Simulation summary

## non-crystalline SiO2 with 4.1 surface OH groups per square nanometer, reaction Si(nBu)(OH)3 → C4H11O3Si* + H* (by O-H scission, opening one of the surface's Si-O bonds; Si(nBu)(OH)3 = butyltrihydroxysilane), lateral cell area 1.45 nm², under 10 Pa of gas
transition-state theory on rev-vdW-DF2//r2SCAN+rVV10 results
remark: this method missed its lab check on sticking probabilities; one patch of a glass that a learned potential made; the slab has a lower form
Arrhenius activation energy of the reaction from the adsorbed state (250 °C): 0.93 eV
log10 of the rate constant of the reaction from the adsorbed state in s⁻¹ (250 °C): 4.4
log10 of the reverse rate constant in s⁻¹ (250 °C): 2.5
log10 of the forward rate per site in s⁻¹, ignoring the reverse reaction (250 °C): 0.1